SiCl2I2* → SiClI2* + Cl* on Si-terminated HfSi(210) (b < c < a) by rev-vdW-DF2 (remark: it probably has a faster way to split) → breaking Si-Cl bond distance at the TS 2.71 angstrom, magnitude of the imaginary vibrational wavenumber at the saddle point, slab kept rigid 57 cm^-1, q_ads(TS), net Bader charge -1.13 e, zero-point energy correction to the forward activation energy -0.02 eV